Simulation summary

At the LAK level, Ge2SiC [P-4m2, No. 115] (biaxially strained by -2% in the (100) plane) shows a DOS within ~0.2 eV of EF of 0.023 states/eV per atom, a strain-induced change in total energy of 11.43 meV/atom and an average in-plane stress (σxx + σyy)/2 (tensile > 0) of -5.694 GPa.